According to PBEsol ΔSCF on r2SCAN+rVV10 geometries, a surface Mo atom (bonded to 10 Mo, and to Al of the adsorbate; 0.1 Å below the adsorbate-free surface's top heavy atom; one of 2 alike) beside the adsorbed product of the step AlMe3 → AlMe2* + Me* on bare Mo(110) (coverage 0.89 per nm²) (remark: its lab check passed, but had no case like this; the product may have lower forms) has a Mo 3d5/2 BE (vs. EF, one-point calibration to experiment) of 227.50 eV and a Mo 3d5/2 chemical shift referenced to the substrate's own Mo 3d5/2 line of -0.40 eV.